| Crystal | Symmetry | Method | Remark | Enthalpy of mixing ΔH$_{mix}$ from the P42/mnm end members GeO$_{2}$ and WO$_{2}$ [meV per atom] |
|---|---|---|---|---|
| tetragonal Ge1 O4 W1 | I4$_{1}$md, no. 109 | DFT (LDA) | doubtful: it includes the strain energy of another functional's geometry | 119.4 |